{"compound": "Zr(CH3CH(CH2)CH3)Br3 adsorbed on Al-terminated D023-ZrAl3(110)", "method": "rev-vdW-DF2", "internal Zr-H bond length of the adsorbate [Å]": 2.21, "longest intra-adsorbate C-C bond length [Å]": 1.55}
{"compound": "gas-phase dissociation ZrCl3(dmae) → ZrCl3 + dmae", "system": "dmae: 2-dimethylaminoethoxo", "method": "B2GP-PLYP-D3(BJ)//ωB97X-D3(BJ)", "remark": "not checked against measurements", "0 K bond dissociation energy [eV]": 5.88}
{"compound": "Ti-O bond breaking by F⁻(aq) in TiO2 modeled as a Ti(OH)F2-OTi(OH)3 cluster", "system": "3 further explicit waters, etchant at 1 mol/L, a path on which the metal first binds the new group", "method": "ωB97M-V/SMD//B3LYP-D4", "remark": "this method missed its lab check; includes the metal's uptake of water; the metal may hold too few waters; forms with a further bridge, which can be much lower, were left out", "ΔE_elec of the reactant complex vs. separated reactants [kJ mol⁻¹]": -107.9, "electronic energy of the first saddle point (Ti–F bond making with H transfer) relative to the separated-reactant asymptote [kJ mol⁻¹]": -80.7, "electronic energy of the 1st intermediate (target bond intact, non-water ligand added to the metal) minus the sum of the electronic energies of the isolated reactants [kJ mol⁻¹]": -132.3, "TS2 electronic energy (H transfer, vs. free reactants) [kJ mol⁻¹]": -82.4, "relative electronic energy of intermediate 2 with the bond uncleaved and a new ligand other than water at the metal center (separated reactants = 0) [kJ mol⁻¹]": -136.3, "electronic energy of the post-reaction complex with respect to the separated reactants [kJ mol⁻¹]": -109.8}
{"compound": "fluorinated monoclinic HfO2(-111), with 18.3 F per nm²", "system": "surface F atom (bonded to Hf, and to B of the adsorbate; 0.5 Å below the adsorbate-free surface's top heavy atom) beside intact adsorbed BF3, coverage 0.76 per nm²", "method": "PBEsol ΔSCF on r²SCAN+rVV10 geometries", "remark": "its lab check passed, but had no case like this; the surface is metastable, as it has a lower form; a bond of the surface opens", "F 1s core ionization energy (relative to the vacuum level of the surface with no adsorbate, calibrated using one experimental peak) [eV]": 693.09}
{"compound": "rhodium interstitial in amorphous Zr2Al2O7", "system": "Fermi level at mid-gap", "method": "DFT (r2SCAN)", "remark": "not checked against measurements; a learned potential made the glass", "minimum-energy charge state q [e]": 1}
{"compound": "aqueous oxidation of the Si-H bond of Si-H at a corner of a ten-atom cage cut from silicon and capped with H, as on a (111) face (a cluster model of silicon) by H2SO5", "system": "3 further explicit waters, etchant at 1 mol/L, its parts already together, one-step oxidation", "method": "B3LYP-D4/C-PCM", "remark": "this method missed its lab check; B3LYP-D4 and ωB97M-V disagree, so the saddle may be misplaced", "free-energy increase ΔG at 25 °C between the two states identified by ωB97M-V as setting the barrier [kJ mol⁻¹]": 97.3}
{"compound": "amorphous In2O3", "system": "H atom (neighbours In at 2.05 Å (which has 4 O), In at 2.08 Å (5 O), In at 2.44 Å (5 O); nearest O at 2.56 and 2.65 Å) at interstitial H (charge -1; as H on metal; nearest metals In at 2.0 Å, In at 2.1 Å, In at 2.4 Å, In at 2.8 Å and In at 3.3 Å)", "method": "DFT (r2SCAN)", "remark": "such values missed their lab check, which had only other elements; a learned potential made the glass; usually not the lowest form at this charge", "electric quadrupole coupling constant C_Q of the ²H nucleus [MHz]": -0.023, "electric-field-gradient (EFG) asymmetry η": 0.58}
{"compound": "perovskite SrHfO3:Zn,Ta (1 Zn_Hf + 2 Ta_Hf per 8 f.u.)", "system": "lowest arrangement found, stress-free, space group P-1, pseudocubic axes a ≤ b ≤ c", "method": "r²SCAN+rVV10", "remark": "this method missed its lab check", "soft-mode frequency along the a axis [1/cm]": 207, "b-axis soft-mode frequency [1/cm]": 188, "frequency of the soft mode polarized along c [1/cm]": 188, "fractional soft-mode contribution to ε_ion along a": 0.12, "soft-mode dielectric strength normalised to the sum over all polar phonons (E ∥ b)": 0.10, "c-axis soft-mode contribution normalized to the c-axis ionic dielectric constant": 0.13}
{"compound": "prereaction complex for gas-phase formation of CoH(C2H5)I(PF3)3 from CoH(PF3)3 and CH3CH2I by oxidative addition (OA)", "system": "singlet", "method": "PBE0-D3(BJ)//ωB97X-D3(BJ)", "remark": "not checked against measurements", "H_rel (298 K, separated reactants as zero) [kJ mol⁻¹]": -109.1}
{"compound": "uncovered (111) face of nickel", "system": "C atom (in CO; bonded to O, and to 3 Ni of the surface) of reacted Mo(CO)6 (split into C5MoO5 (on Ni) and CO (on Ni)), coverage 1.20 per nm²", "method": "r²SCAN on r²SCAN+rVV10 geometries", "remark": "other products may be lower", "ground-state Bader charge of C [e]": 0.71, "Bader charge on core-ionised C, counting the hole's positive charge [e]": 0.01, "Bader electrons gained by the adsorbate upon core-hole creation (overestimates the charge transfer)": 1.16}
{"compound": "Rh (rhodium metal)", "space_group": "#225", "system": "Cd solute", "method": "PBEsol on r²SCAN geometries", "remark": "the same calculation in r2SCAN missed its lab check on differences between solutes", "equilibrium activation enthalpy of vacancy-assisted diffusion, with its most stable site as the zero of energy [eV]": 3.91}
{"compound": "TS3 for H2SO5 oxidation of the Ge–Si bond in GeH(OH)2–SiH3, a SiGe cluster model, in aqueous solution", "system": "3 further explicit waters, etchant at 1 mol/L, its parts already together, multistep oxidation; at this point: Ge-O forms, O-O breaks and 3 H transfers", "method": "ωB97M-V/SMD//B3LYP-D4", "Ge–Si(leaving group) Wiberg bond index": 0.14, "intrinsic atomic orbital (IAO) charge on the Ge center [e]": 0.68, "q_IAO(leaving Si) [e]": 0.93, "Wiberg bond order (WBO) of the forming germanium–oxygen bond": 0.18}
{"compound": "reaction HfCpNCl* → HfCpN* + Cl* on Hf/N-terminated HfN(100)", "method": "harmonic transition-state theory on rev-vdW-DF2", "remark": "this method missed its lab check on barriers", "decadic logarithm of the forward rate coefficient in s⁻¹ at 200 °C": 3.9, "decadic logarithm of the forward rate coefficient in s⁻¹ at 300 °C": 5.5, "decadic logarithm of the forward rate coefficient in s⁻¹ at 400 °C": 6.6, "log10 of the backward rate constant in site⁻¹ s⁻¹ at 300 °C and unit coverages": 8.2}
{"compound": "conversion of [Hf(OH)6]²⁻ and C6H6O3 to [Hf(C6H5O3)(OH)5]²⁻ and H2O in the aqueous phase", "system": "ligand, in any protonation state: maltolate", "method": "r²SCAN-D4/SMD//B3LYP-D4 with no outer waters", "remark": "not checked against measurements, and ωB97M-V/SMD's mean absolute error on binding constants is 9.3 log units", "log K at 25 °C": 4.7}
{"compound": "α-cristobalite SiO2(101) with 4.9 single silanols per nm²", "system": "band of the antisymmetric deformation of CH3 bonded to N (mixed with the umbrella of CH3 bonded to N; 12 modes per cell) at the reacting site after the step B-O-H* + Hf(NMe2)4 → B-O-Hf(NMe2)3* + HNMe2 (earlier: BCl3 binds at O-H and loses Cl as HCl, then H2O replaces the grafted group's Cl with OH, releasing HCl (twice)), 1.6 nm² cell", "method": "r²SCAN+rVV10", "remark": "not checked against measurements; the product may have lower forms", "infrared intensity per cell for polarization perpendicular to the surface [km/mol]": 23}
{"compound": "ordered Hf0.5Zr0.5O2", "space_group": "#7", "system": "nitrogen substitutional on oxygen paired with a gallium substitutional on hafnium, polar orthorhombic phase, Hf and Zr in alternate (001) planes, charge +1, spin 1/2, on the O site with 2 Hf and 1 Zr at a mean 2.11 Å, about C1 symmetry, nucleus: N with 1 O at 1.38 Å, 1 Ga at 1.92 Å and 1 Zr at 2.40 Å, part of the defect and with the most spin", "method": "PBEsol on HSE06 geometries", "isotropic ¹⁴N hfcc [MHz]": 23.4, "¹⁴N anisotropic hyperfine constant b (A∥ = a + 2b) [MHz]": 37.3, "e²Qq/h (¹⁴N) [MHz]": -4.73, "site spin magnetisation (Voronoi-cell integration) [electrons]": 0.726}
{"compound": "gas-phase dissociation GeCl2(NMe2)2⁺ → GeCl2(NMe2) + NMe2⁺ (rearranged)", "method": "ωB97M-V//ωB97X-D3(BJ)", "remark": "not checked against measurements", "ΔE_diss(0 K) [eV]": 0.72}
{"compound": "a Si dangling bond (backed by three Si) near the interface of HfSiO4 on Si(001)", "system": "0.5 Å into the Si from interface 2, the lower (001) face of Si against HfSiO4, total charge 0, reaction: Si• + HCl → Si-Cl + H", "method": "DFT (r2SCAN)", "remark": "one path at one site in one model; the released atom ends up bonded, not free; not checked against measurements", "IS energy referenced to the separated reactants, neutral dangling bond and gas-phase HCl [eV]": 0.20, "energy of the final state with respect to the neutral dangling bond plus free HCl [eV]": -1.12}
{"compound": "gaseous TeMe(NHMe)", "system": "name: methyl(methylamido)tellurium", "method": "G0W0@ωB97X-D3(BJ)//ωB97X-D3(BJ)", "remark": "not checked against measurements", "binding energy of the occupied level numbered 8 from the HOMO, degenerate sets counted once [eV]": 16.0, "binding energy of the occupied level numbered 9 from the HOMO, degenerate sets counted once [eV]": 18.6, "binding energy of the occupied level numbered 10 from the HOMO, degenerate sets counted once [eV]": 21.8, "binding energy of the occupied level numbered 11 from the HOMO, degenerate sets counted once [eV]": 22.9, "binding energy of the occupied level numbered 12 from the HOMO, degenerate sets counted once [eV]": 27.2}
{"compound": "one Ar atom on free-standing graphene with a Stone-Wales defect", "method": "RPBE-D3(0) on r²SCAN+rVV10 geometries", "remark": "r2SCAN+rVV10 missed its lab check on the few such cases measured", "physical adsorption energy (negative = energetically favorable) [eV]": -0.082}
{"compound": "zero-bias MIM junction of FE HfO2(001) (Pca2_1) with W(110) on both sides", "system": "8 cation planes thick, bcc W strained to fit the film, abrupt single-domain model, polarization counted from cubic fluorite, with 1 O added for each outermost cation at its top interface, polarized away from the top interface, planes counted from the interface that the polarization points away from", "method": "r²SCAN+rVV10", "remark": "not checked against measurements", "average Bader charge of the cations in cation plane 1 [e]": 2.64, "average Bader charge of the cations in cation plane 2 [e]": 2.66, "average Bader charge of the cations in cation plane 3 [e]": 2.65, "average Bader charge of the cations in cation plane 4 [e]": 2.66, "average Bader charge of the cations in cation plane 5 [e]": 2.66, "average Bader charge of the cations in cation plane 6 [e]": 2.66}
{"compound": "a-ZrO2", "system": "reaction Zr-O + H2S → Zr-SH + H-O of one molecule with one Zr-O bond, at one 2.18 Å bond picked as typical, with the attacked Zr bonded to 7 O, and the leaving O to 3 Zr at angles of 102° and 103° to the bond, in the product", "method": "r²SCAN+rVV10", "remark": "a learned potential made the glass; other bonds change too; the attacked bond doesn't fully break", "internuclear distance r between the attacked zirconium and the leaving oxygen [Å]": 2.37, "Zr–S distance (attacked atom to the molecule's S) [Å]": 3.11, "r(S_mol···H_transferred) [Å]": 4.40, "separation between the departing oxygen and the hydrogen being transferred [Å]": 0.97}
{"compound": "short-circuited thin-film capacitor of (001)-oriented P4mm PbZr0.5Ti0.5O3 contacted by the LaO planes of two LaNiO3(001) electrodes", "system": "17 cation planes thick, ending in (Zr,Ti)O2, ordered alloy, cubic perovskite LaNiO3 strained to fit the film, abrupt single-domain model, at the interface that the polarization points away from", "method": "r²SCAN+rVV10", "remark": "not checked against measurements; the electrode is strained by up to 5.1%", "areal density of O(film)–La(electrode) contacts [per nm²]": 25.2, "minimum d(O–La) across the interface (film O, electrode La) [Å]": 2.65, "mean contact distance between the film's oxygen and the electrode's lanthanum atoms [Å]": 2.65, "areal density of Zr(film)–La(electrode) contacts [per nm²]": 12.6, "minimum d(Zr–La) across the interface (film Zr, electrode La) [Å]": 3.49, "mean contact distance between the film's zirconium and the electrode's lanthanum atoms [Å]": 3.49}
{"compound": "the reaction Ti(CH3)* + H* → Ti* + CH4* on Si/Ti-terminated Ti5Si3(0001)", "method": "rev-vdW-DF2", "remark": "the program warned about an electronic state; the saddle is only one stage's, and another may be higher; DFT didn't follow the whole path", "r(Ti···C) of the scissile bond in the transition structure [Å]": 2.12, "C-H bond length in the transition state (forming bond) [Å]": 1.53, "imaginary frequency of the transition state (magnitude, rigid slab) [1/cm]": 1025, "net QTAIM charge on the adsorbate in the transition state [e]": 0.65, "ΔE_ZPE‡ for the forward reaction [eV]": -0.02}